Calculated properties

MgZnSn6O8, sheet by DFT-PBE (remark: doubtful: it includes the strain energy of another functional's geometry) => mixing energy relative to isostructural MgSn3O4 and ZnSn3O4 sheets 0.542 meV/atom